DFT results

DFT (PBEsol) gives the band of the Hf-O stretch of OH bonded to Hf (one mode per cell) at the reacting site after the step Hf-O-H* + ZnEt2 → Hf-O-ZnEt* + C2H6 (earlier: HfCl4 binds at O-H and loses Cl as HCl, then H2O replaces the grafted group's Cl with OH, releasing HCl (three times)) on α-cristobalite SiO2(101) with 4.9 single silanols per nm² (1.6 nm² cell) (remark: not checked against measurements; another conformer than in r2SCAN+rVV10; the product may have lower forms; less sure, as it couples to atoms that were held; rough, from few k-points) an I_IR per cell (in-plane, x + y) of 100 km/mol.
DFT (PBEsol) gives the band of the rock of CH3 bonded to Si (mixed with the bend of OH bonded to two Al; the highest in wavenumber of 3 such; 2 modes per cell) at the reacting site before the step O-SiMe3* + Al2Me6 → O-Al2Me5* + SiMe4 (earlier: SiMe3(NMe2) binds at O-H and loses NMe2 as HNMe2) on OH-terminated α-Al2O3(0001) with 15.3 bridging OH nm⁻² (1.4 nm² supercell) (remark: such values missed their lab check in r2SCAN+rVV10) an ω_harm (intensity-weighted mean) of 812 cm⁻¹.
r2SCAN+rVV10 gives a Si atom (bonded to 4 C) of intact adsorbed SiMe4 on clean β-Si3N4(0001) surface (adsorbed at an areal density of 0.67/nm²) (remark: the surface is metastable, as it has a lower form; at best metastable, as a reacted form is lower) a length of the shortest silicon–carbon bond of 1.85 angstrom, a max. Si-C bond distance of 1.98 angstrom and a vertical position with respect to the top non-H surface atom prior to adsorption of 2.9 angstrom.
ωB97M-V/SMD//B3LYP-D4 with no outer waters gives the aqueous [RuO2(C6H6O7)(H2O)] complex (trigonal bipyramidal, triplet, ligand bound by 1 alcohol O and 1 carboxyl O, protonated at carboxyl O ×2; ligand, in any protonation state: citrate) a highest occupied molecular orbital (HOMO) energy of -10.321 eV, an ε_LUMO (orbital may be diffuse) of -2.193 eV, a continuum solvation free energy ΔG_solv of -205.2 kJ mol⁻¹ and a dipole moment μ of 18.84 D.